formula  case  method  remark  shortest bond from adsorbate O to surface Si [Å]  largest adsorption-induced change in O-H bond length [Å]
OH adsorbed on Si0.5Ge0.5(100), with OH on each dimer's Si and H on its Ge, on alternate sides of the row  molecular adsorbate, areal density 0.82 nm⁻²  r2SCAN+rVV10  one random arrangement of the alloy; a bond of the surface opens  1.65  -0.011